Computed values

| Formula | Symmetry | System | Functional | Average screening-induced shift of the indium 3d5/2 level [eV] |
|---|---|---|---|---|
| InWO₄ | Pnma | element: In | r2SCAN meta-GGA | 1.96 |